DFT results

compound & space group & system & functional & remark & result \\
\hline
gas-phase dissociative ionization e⁻ + SiMe2(OH) → SiMe(OH)⁺ + CH3 + 2 e⁻ & - & - & CCSD(T)//ωB97X-D3(BJ) & not checked against measurements & thermochemical threshold energy at 0 K 10.42 eV \\
gas-phase abstraction WH2Cp2 + CH3 → WHCp2 + CH4 & - & - & transition-state theory with Eckart tunneling on r²SCAN-D4//ωB97X-D3(BJ) & not checked against measurements; strong spin-orbit coupling is left out & log10 of the rate constant in cm³ molecule⁻¹ s⁻¹ (100 °C, high-pressure limit) -12.9; log10 of the rate constant in cm³ molecule⁻¹ s⁻¹ (200 °C, high-pressure limit) -12.7; log10 of the rate constant in cm³ molecule⁻¹ s⁻¹ (300 °C, high-pressure limit) -12.6; log10 of the rate constant in cm³ molecule⁻¹ s⁻¹ (400 °C, high-pressure limit) -12.5 \\
dissociation of adsorbed WCl$_6$ into WCl$_5$* and Cl* on Si-terminated t-WSi$_2$(112) (tetragonal) & - & - & RPBE//rev-vdW-DF2 & the barrier may be too low, as DFT didn't follow the whole path; the top lies below the separated reactants or products & activation barrier from the adsorbed reactant -0.04 eV; energy of the transition state relative to the gas-phase reactant -1.34 eV \\
Σ57 (558)[1-10] symmetric tilt boundary of a bcc tantalum bicrystal & - & - & DFT-r2SCAN & may depend on the cell's size & radius of the largest interstitial hole, to the nearest nucleus 2.07 Å \\
bare Ru(0001) & - & reaction Ru(tmm)(CO)3 → Ru(tmm)(CO)2* + CO* (Ru(tmm)(CO)3 = tricarbonyl(trimethylenemethane)ruthenium) at a full inhibitor layer of (dimethylamino)trimethylsilane (bound by SiMe3(NMe2) → SiC5H14N* + ½ H2; 1.9 per nm²), 1.57 nm² cell & optB88-vdW//r²SCAN+rVV10 & not checked against measurements; the inhibitors move aside, over an unknown barrier; the top may be a constrained point on the way into the layer & transition-state energy (relative to the separated reactants) 0.58 eV; shift of the transition-state energy by the inhibitor (inhibited less uninhibited surface, each at its best site) 3.73 eV \\
low-density non-crystalline InGaZnO$_4$ (mass density 5.53 g/cm³) & - & O atom (bonded to 2 Ga and 1 Zn; 3.13 Å from the defect) at interstitial H (charge +1; as a hydroxyl; nearest metals Zn at 2.3 Å, Zn at 2.4 Å, In at 2.5 Å, Ga at 2.7 Å and Ga at 3.4 Å) & HSE06 on r²SCAN geometries & such values missed their lab check; a learned potential made the glass & quadrupole coupling C_Q of ¹⁷O 5.69 MHz \\
nickel & Fm-3m & diffusion of interstitial N, ferromagnetic state & PBEsol on rescaled RPBE geometries & the same calculation in RPBE missed its lab check on diffusivities & migration barrier for diffusion in three dimensions (without zero-point energy) 1.43 eV; migration barrier for diffusion in three dimensions (with zero-point energy from RPBE) 1.42 eV \\
amorphous In-Ga-Zn oxide (In:Ga:Zn = 5:1:6) & - & Zn atom (with a share of the trapped electrons; neighbours O at 1.98, 1.98 and 1.99 Å; nearest metal In at 2.61 Å; 4.49 Å from the defect) at an O vacancy holding one H (charge -1; as H on metal; the missing O was bonded to 1 In, 1 Ga and 1 Zn; nearest metals Ga at 1.6 Å, In at 2.2 Å, Zn at 2.9 Å, In at 3.3 Å and In at 3.5 Å) & DFT-r2SCAN & not checked against measurements; a learned potential made the glass; it may ionize in a larger cell; metals trap two of the electrons, and in HSE06 such forms are almost never as stable as charge +1; without the cell's charged background, about 0.2 eV higher per unit of positive charge; with the core hole its sign may differ & initial-state Zn 1s binding-energy shift (relative to its element's mean in the defect-free film) 0.22 eV; initial-state Zn 1s binding-energy shift (relative to the same atom without the defect) 0.49 eV \\
In–P bond cleavage in InCl$_2$(H$_2$O)-PH$_2$ (a cluster model of InP) by HF in aqueous solution & - & 3 additional explicit water molecules, 1 M etchant, pathway in which the metal first binds the incoming group & PBE0-D3(BJ)/SMD//B3LYP-D4 & this method missed its lab check; the change with temperature is unreliable; the metal has fewer neighbors than in many solids, so may react far more easily than its film; the metal may hold too few waters; ωB97M-V's barriers on metals are below measured ones & log10 of the Eyring rate per bond in s⁻¹ (80 °C, 1 mol/L of etchant) 3.4 \\
Si0.5Ge0.5(100)-(2×1), with one H on each dimer atom & - & recoil ejection of GeH from the surface, kick along the outward normal to the group GeH as a whole, which has 1 Ge-Ge and 2 Ge-Si bonds to the surface and whose Ge lies 1.46 Å below the highest atom, 1.22 nm² cell at 0 K & RPBE on r²SCAN geometries & not checked against measurements & frozen-atom removal energy (to take neutral GeH far away with every atom frozen) 5.41 eV \\
tetragonal (P42/nmc) HfO2 with Ba on 6.25% of the cation sites and compensating vacancies on 3.12% of the O sites & - & clamped to the polar phase's (001) plane at +2% biaxial strain, in its own lowest orientation, one quasi-random Hf30Ba2O62 cell & r²SCAN+rVV10 & the tetragonal cell is distorted, and is tetragonal only on average & volume per cation site 34.76 Å³; mean in-plane stress (positive if tensile) 5.4 GPa \\
diamond(111), with one H on each top C atom & - & - & r²SCAN+rVV10 & a thin slab's edges, which may be those of its other face & valence band maximum relative to the vacuum level -3.81 eV; conduction band minimum relative to the vacuum level -0.71 eV \\